DFT results

crystal, system, method, remark, principal ²⁷Al hyperfine coupling of smallest magnitude [MHz], aluminum-27 A-tensor principal value ranked second by magnitude [MHz], ²⁷Al principal hyperfine constant Aii (largest in magnitude) [MHz]
corundum (Al2O3), "H-H pair (H_i–H_i), charge +1, spin 1/2, about C1 symmetry, nucleus: Al with 6 O at 1.90 to 1.93 Å and 1 H at 1.98 Å, 1.98 Å from the atom with the most spin", hybrid DFT (HSE06), this charge is never the stable one; the isotropic part lacks core polarization, -19.6, -23.2, -23.3
AlN, "C substituting for Al, charge +2, spin 1/2, about Cs symmetry, nucleus: Al with 4 N at 1.85 to 2.04 Å, 5.15 Å from the atom with the most spin, mean of 2 alike", hybrid DFT (HSE06), the isotropic part lacks core polarization, -1.13, -1.92, -1.95